DFT results

Compound  Case  Theory  Remark  Core-level C 1s binding energy (from the Fermi level, calibrated to one measured line) [eV]
bare, unpassivated (100) TiN  C atom (in C5H2F5O2; bonded to 2 F and C) of reacted hexafluoroacetylacetone (enol) (split into C5H2F5O2 (on Ti) and F (on Ti)), 0.86 nm⁻² coverage  PBEsol ΔSCF on r²SCAN+rVV10 geometries  its lab check passed, but had no case like this; other products may be lower  288.64